{"formula": "gaseous CoCl2(NH3)", "case": "name: amminedichlorocobalt", "xc": "binary-encounter-Bethe (BEB) theory on Hartree-Fock orbitals with an ωB97M-V threshold", "remark": "not checked against measurements; Hartree-Fock's electronic state may differ from DFT's", "electron-impact ionization rate coefficient (Maxwellian electrons, kT = 2 eV) [m³/s]": 3.2e-16, "electron-impact ionization rate coefficient (Maxwellian electrons, kT = 3 eV) [m³/s]": 2.7e-15, "electron-impact ionization rate coefficient (Maxwellian electrons, kT = 5 eV) [m³/s]": 1.7e-14, "electron-impact ionization rate coefficient (Maxwellian electrons, kT = 10 eV) [m³/s]": 8.7e-14}
{"formula": "gaseous HfMe", "case": "name: methylhafnium", "xc": "binary-encounter-Bethe (BEB) theory on Hartree-Fock orbitals with an ωB97M-V threshold", "remark": "not checked against measurements; its ionization threshold is unsure; Hartree-Fock's electronic state may differ from DFT's", "electron-impact ionization rate coefficient (Maxwellian electrons, kT = 2 eV) [m³/s]": 2e-15, "electron-impact ionization rate coefficient (Maxwellian electrons, kT = 3 eV) [m³/s]": 8.7e-15, "electron-impact ionization rate coefficient (Maxwellian electrons, kT = 5 eV) [m³/s]": 3.2e-14, "electron-impact ionization rate coefficient (Maxwellian electrons, kT = 10 eV) [m³/s]": 1.1e-13}
{"formula": "gaseous Mo(NH2)4", "case": "name: tetraamidomolybdenum", "xc": "binary-encounter-Bethe (BEB) theory on Hartree-Fock orbitals with an ωB97M-V threshold", "remark": "not checked against measurements; Hartree-Fock's electronic state may differ from DFT's", "electron-impact ionization rate coefficient (Maxwellian electrons, kT = 2 eV) [m³/s]": 1.5e-15, "electron-impact ionization rate coefficient (Maxwellian electrons, kT = 3 eV) [m³/s]": 6.9e-15, "electron-impact ionization rate coefficient (Maxwellian electrons, kT = 5 eV) [m³/s]": 3.1e-14, "electron-impact ionization rate coefficient (Maxwellian electrons, kT = 10 eV) [m³/s]": 1.3e-13}
{"formula": "gaseous Cu(acac)(C2H4)", "case": "name: (acetylacetonato)(ethylene)copper", "xc": "binary-encounter-Bethe (BEB) theory on Hartree-Fock orbitals with an ωB97M-V threshold", "remark": "not checked against measurements; Hartree-Fock's electronic state may differ from DFT's", "electron-impact ionization rate coefficient (Maxwellian electrons, kT = 2 eV) [m³/s]": 5.3e-16, "electron-impact ionization rate coefficient (Maxwellian electrons, kT = 3 eV) [m³/s]": 3.6e-15, "electron-impact ionization rate coefficient (Maxwellian electrons, kT = 5 eV) [m³/s]": 2.2e-14, "electron-impact ionization rate coefficient (Maxwellian electrons, kT = 10 eV) [m³/s]": 1.2e-13}
{"formula": "gaseous AsH(NH2)", "case": "name: amidohydridoarsenic", "xc": "binary-encounter-Bethe (BEB) theory on Hartree-Fock orbitals with an ωB97M-V threshold", "remark": "not checked against measurements", "electron-impact ionization rate coefficient (Maxwellian electrons, kT = 2 eV) [m³/s]": 5e-16, "electron-impact ionization rate coefficient (Maxwellian electrons, kT = 3 eV) [m³/s]": 2.8e-15, "electron-impact ionization rate coefficient (Maxwellian electrons, kT = 5 eV) [m³/s]": 1.4e-14, "electron-impact ionization rate coefficient (Maxwellian electrons, kT = 10 eV) [m³/s]": 5.9e-14}
{"formula": "gaseous NC4H8", "case": "name: the neutral radical of the pyrrolidino ligand", "xc": "binary-encounter-Bethe (BEB) theory on Hartree-Fock orbitals with an ωB97M-V threshold", "remark": "not checked against measurements", "electron-impact ionization rate coefficient (Maxwellian electrons, kT = 2 eV) [m³/s]": 2e-16, "electron-impact ionization rate coefficient (Maxwellian electrons, kT = 3 eV) [m³/s]": 1.7e-15, "electron-impact ionization rate coefficient (Maxwellian electrons, kT = 5 eV) [m³/s]": 1.3e-14, "electron-impact ionization rate coefficient (Maxwellian electrons, kT = 10 eV) [m³/s]": 7.2e-14}
{"formula": "gaseous Cu(OiPr)", "case": "name: isopropoxocopper", "xc": "binary-encounter-Bethe (BEB) theory on Hartree-Fock orbitals with an ωB97M-V threshold", "remark": "not checked against measurements; Hartree-Fock's electronic state may differ from DFT's", "electron-impact ionization rate coefficient (Maxwellian electrons, kT = 2 eV) [m³/s]": 4.7e-16, "electron-impact ionization rate coefficient (Maxwellian electrons, kT = 3 eV) [m³/s]": 3e-15, "electron-impact ionization rate coefficient (Maxwellian electrons, kT = 5 eV) [m³/s]": 1.7e-14, "electron-impact ionization rate coefficient (Maxwellian electrons, kT = 10 eV) [m³/s]": 8.2e-14}
{"formula": "gaseous Ni(EtCp)(OH)", "case": "name: (ethylcyclopentadienyl)(hydroxo)nickel", "xc": "binary-encounter-Bethe (BEB) theory on Hartree-Fock orbitals with an ωB97M-V threshold", "remark": "not checked against measurements; its ionization threshold is unsure; Hartree-Fock's electronic state may differ from DFT's", "electron-impact ionization rate coefficient (Maxwellian electrons, kT = 2 eV) [m³/s]": 5.8e-16, "electron-impact ionization rate coefficient (Maxwellian electrons, kT = 3 eV) [m³/s]": 4e-15, "electron-impact ionization rate coefficient (Maxwellian electrons, kT = 5 eV) [m³/s]": 2.4e-14, "electron-impact ionization rate coefficient (Maxwellian electrons, kT = 10 eV) [m³/s]": 1.2e-13}
{"formula": "gaseous La(SMe)3", "case": "name: tris(methanethiolato)lanthanum", "xc": "binary-encounter-Bethe (BEB) theory on Hartree-Fock orbitals with an ωB97M-V threshold", "remark": "not checked against measurements; Hartree-Fock's electronic state may differ from DFT's", "electron-impact ionization rate coefficient (Maxwellian electrons, kT = 2 eV) [m³/s]": 1.3e-15, "electron-impact ionization rate coefficient (Maxwellian electrons, kT = 3 eV) [m³/s]": 8.8e-15, "electron-impact ionization rate coefficient (Maxwellian electrons, kT = 5 eV) [m³/s]": 4.7e-14, "electron-impact ionization rate coefficient (Maxwellian electrons, kT = 10 eV) [m³/s]": 2.1e-13}
{"formula": "gaseous SiF2BrI", "case": "name: bromodifluoroiodosilane", "xc": "binary-encounter-Bethe (BEB) theory on Hartree-Fock orbitals with an ωB97M-V threshold", "remark": "not checked against measurements", "electron-impact ionization rate coefficient (Maxwellian electrons, kT = 2 eV) [m³/s]": 2.9e-16, "electron-impact ionization rate coefficient (Maxwellian electrons, kT = 3 eV) [m³/s]": 2.5e-15, "electron-impact ionization rate coefficient (Maxwellian electrons, kT = 5 eV) [m³/s]": 1.7e-14, "electron-impact ionization rate coefficient (Maxwellian electrons, kT = 10 eV) [m³/s]": 8.6e-14}
{"formula": "gaseous TeO2(OH)2", "case": "name: dihydroxodioxotellurium", "xc": "binary-encounter-Bethe (BEB) theory on Hartree-Fock orbitals with an ωB97M-V threshold", "remark": "not checked against measurements", "electron-impact ionization rate coefficient (Maxwellian electrons, kT = 2 eV) [m³/s]": 5.6e-17, "electron-impact ionization rate coefficient (Maxwellian electrons, kT = 3 eV) [m³/s]": 7e-16, "electron-impact ionization rate coefficient (Maxwellian electrons, kT = 5 eV) [m³/s]": 6.5e-15, "electron-impact ionization rate coefficient (Maxwellian electrons, kT = 10 eV) [m³/s]": 4.5e-14}
{"formula": "gaseous SnH2(NMe2)", "case": "name: (dimethylamido)dihydridotin", "xc": "binary-encounter-Bethe (BEB) theory on Hartree-Fock orbitals with an ωB97M-V threshold", "remark": "not checked against measurements; its ionization threshold is unsure", "electron-impact ionization rate coefficient (Maxwellian electrons, kT = 2 eV) [m³/s]": 7e-16, "electron-impact ionization rate coefficient (Maxwellian electrons, kT = 3 eV) [m³/s]": 4.1e-15, "electron-impact ionization rate coefficient (Maxwellian electrons, kT = 5 eV) [m³/s]": 2.1e-14, "electron-impact ionization rate coefficient (Maxwellian electrons, kT = 10 eV) [m³/s]": 9.8e-14}
{"formula": "gaseous InCl3(thf)", "case": "name: trichloro(tetrahydrofuran)indium", "xc": "binary-encounter-Bethe (BEB) theory on Hartree-Fock orbitals with an ωB97M-V threshold", "remark": "not checked against measurements", "electron-impact ionization rate coefficient (Maxwellian electrons, kT = 2 eV) [m³/s]": 3.7e-16, "electron-impact ionization rate coefficient (Maxwellian electrons, kT = 3 eV) [m³/s]": 3.6e-15, "electron-impact ionization rate coefficient (Maxwellian electrons, kT = 5 eV) [m³/s]": 2.7e-14, "electron-impact ionization rate coefficient (Maxwellian electrons, kT = 10 eV) [m³/s]": 1.5e-13}
{"formula": "gaseous RuS", "case": "name: ruthenium monosulfide", "xc": "binary-encounter-Bethe (BEB) theory on Hartree-Fock orbitals with an ωB97M-V threshold", "remark": "not checked against measurements; Hartree-Fock's electronic state may differ from DFT's", "electron-impact ionization rate coefficient (Maxwellian electrons, kT = 2 eV) [m³/s]": 8.9e-16, "electron-impact ionization rate coefficient (Maxwellian electrons, kT = 3 eV) [m³/s]": 5.2e-15, "electron-impact ionization rate coefficient (Maxwellian electrons, kT = 5 eV) [m³/s]": 2.5e-14, "electron-impact ionization rate coefficient (Maxwellian electrons, kT = 10 eV) [m³/s]": 9.6e-14}
{"formula": "gaseous Ti(SMe)4", "case": "name: tetrakis(methanethiolato)titanium", "xc": "binary-encounter-Bethe (BEB) theory on Hartree-Fock orbitals with an ωB97M-V threshold", "remark": "not checked against measurements; Hartree-Fock's electronic state may differ from DFT's", "electron-impact ionization rate coefficient (Maxwellian electrons, kT = 2 eV) [m³/s]": 1.1e-15, "electron-impact ionization rate coefficient (Maxwellian electrons, kT = 3 eV) [m³/s]": 7.8e-15, "electron-impact ionization rate coefficient (Maxwellian electrons, kT = 5 eV) [m³/s]": 4.6e-14, "electron-impact ionization rate coefficient (Maxwellian electrons, kT = 10 eV) [m³/s]": 2.2e-13}
{"formula": "gaseous InMeEt", "case": "name: ethyl(methyl)indium", "xc": "binary-encounter-Bethe (BEB) theory on Hartree-Fock orbitals with an ωB97M-V threshold", "remark": "not checked against measurements", "electron-impact ionization rate coefficient (Maxwellian electrons, kT = 2 eV) [m³/s]": 9.9e-16, "electron-impact ionization rate coefficient (Maxwellian electrons, kT = 3 eV) [m³/s]": 5e-15, "electron-impact ionization rate coefficient (Maxwellian electrons, kT = 5 eV) [m³/s]": 2.4e-14, "electron-impact ionization rate coefficient (Maxwellian electrons, kT = 10 eV) [m³/s]": 1e-13}
{"formula": "gaseous ReOF4", "case": "name: tetrafluorooxorhenium", "xc": "binary-encounter-Bethe (BEB) theory on Hartree-Fock orbitals with an ωB97M-V threshold", "remark": "not checked against measurements; Hartree-Fock's electronic state may differ from DFT's", "electron-impact ionization rate coefficient (Maxwellian electrons, kT = 2 eV) [m³/s]": 2.1e-17, "electron-impact ionization rate coefficient (Maxwellian electrons, kT = 3 eV) [m³/s]": 2.7e-16, "electron-impact ionization rate coefficient (Maxwellian electrons, kT = 5 eV) [m³/s]": 3.2e-15, "electron-impact ionization rate coefficient (Maxwellian electrons, kT = 10 eV) [m³/s]": 2.9e-14}
{"formula": "gaseous TaOBr2", "case": "name: dibromooxotantalum", "xc": "binary-encounter-Bethe (BEB) theory on Hartree-Fock orbitals with an ωB97M-V threshold", "remark": "not checked against measurements; Hartree-Fock's electronic state may differ from DFT's", "electron-impact ionization rate coefficient (Maxwellian electrons, kT = 2 eV) [m³/s]": 2.8e-16, "electron-impact ionization rate coefficient (Maxwellian electrons, kT = 3 eV) [m³/s]": 2.5e-15, "electron-impact ionization rate coefficient (Maxwellian electrons, kT = 5 eV) [m³/s]": 1.7e-14, "electron-impact ionization rate coefficient (Maxwellian electrons, kT = 10 eV) [m³/s]": 9.1e-14}
{"formula": "gaseous WOCl4(SMe2)", "case": "name: tetrachloro(dimethyl sulfide)oxotungsten", "xc": "binary-encounter-Bethe (BEB) theory on Hartree-Fock orbitals with an ωB97M-V threshold", "remark": "not checked against measurements; Hartree-Fock's electronic state may differ from DFT's", "electron-impact ionization rate coefficient (Maxwellian electrons, kT = 2 eV) [m³/s]": 3.9e-16, "electron-impact ionization rate coefficient (Maxwellian electrons, kT = 3 eV) [m³/s]": 3.8e-15, "electron-impact ionization rate coefficient (Maxwellian electrons, kT = 5 eV) [m³/s]": 2.8e-14, "electron-impact ionization rate coefficient (Maxwellian electrons, kT = 10 eV) [m³/s]": 1.6e-13}
{"formula": "gaseous BH2(AsH3)", "case": "name: (arsine)dihydridoboron", "xc": "binary-encounter-Bethe (BEB) theory on Hartree-Fock orbitals with an ωB97M-V threshold", "remark": "not checked against measurements", "electron-impact ionization rate coefficient (Maxwellian electrons, kT = 2 eV) [m³/s]": 9.3e-16, "electron-impact ionization rate coefficient (Maxwellian electrons, kT = 3 eV) [m³/s]": 4.2e-15, "electron-impact ionization rate coefficient (Maxwellian electrons, kT = 5 eV) [m³/s]": 1.8e-14, "electron-impact ionization rate coefficient (Maxwellian electrons, kT = 10 eV) [m³/s]": 7.2e-14}
{"formula": "gaseous SnFCl3", "case": "name: trichlorofluorotin", "xc": "binary-encounter-Bethe (BEB) theory on Hartree-Fock orbitals with an ωB97M-V threshold", "remark": "not checked against measurements", "electron-impact ionization rate coefficient (Maxwellian electrons, kT = 2 eV) [m³/s]": 1e-16, "electron-impact ionization rate coefficient (Maxwellian electrons, kT = 3 eV) [m³/s]": 1.3e-15, "electron-impact ionization rate coefficient (Maxwellian electrons, kT = 5 eV) [m³/s]": 1.2e-14, "electron-impact ionization rate coefficient (Maxwellian electrons, kT = 10 eV) [m³/s]": 7.3e-14}
{"formula": "gaseous CdMe", "case": "name: methylcadmium", "xc": "binary-encounter-Bethe (BEB) theory on Hartree-Fock orbitals with an ωB97M-V threshold", "remark": "not checked against measurements", "electron-impact ionization rate coefficient (Maxwellian electrons, kT = 2 eV) [m³/s]": 8.2e-16, "electron-impact ionization rate coefficient (Maxwellian electrons, kT = 3 eV) [m³/s]": 4e-15, "electron-impact ionization rate coefficient (Maxwellian electrons, kT = 5 eV) [m³/s]": 1.7e-14, "electron-impact ionization rate coefficient (Maxwellian electrons, kT = 10 eV) [m³/s]": 6.7e-14}
{"formula": "gaseous Hf(SiH3)(OMe)3", "case": "name: trimethoxo(silyl)hafnium", "xc": "binary-encounter-Bethe (BEB) theory on Hartree-Fock orbitals with an ωB97M-V threshold", "remark": "not checked against measurements; Hartree-Fock's electronic state may differ from DFT's", "electron-impact ionization rate coefficient (Maxwellian electrons, kT = 2 eV) [m³/s]": 5.8e-16, "electron-impact ionization rate coefficient (Maxwellian electrons, kT = 3 eV) [m³/s]": 4.3e-15, "electron-impact ionization rate coefficient (Maxwellian electrons, kT = 5 eV) [m³/s]": 2.7e-14, "electron-impact ionization rate coefficient (Maxwellian electrons, kT = 10 eV) [m³/s]": 1.4e-13}
{"formula": "gaseous InH2Ph", "case": "name: dihydrido(phenyl)indium", "xc": "binary-encounter-Bethe (BEB) theory on Hartree-Fock orbitals with an ωB97M-V threshold", "remark": "not checked against measurements", "electron-impact ionization rate coefficient (Maxwellian electrons, kT = 2 eV) [m³/s]": 6.5e-16, "electron-impact ionization rate coefficient (Maxwellian electrons, kT = 3 eV) [m³/s]": 4.6e-15, "electron-impact ionization rate coefficient (Maxwellian electrons, kT = 5 eV) [m³/s]": 2.7e-14, "electron-impact ionization rate coefficient (Maxwellian electrons, kT = 10 eV) [m³/s]": 1.3e-13}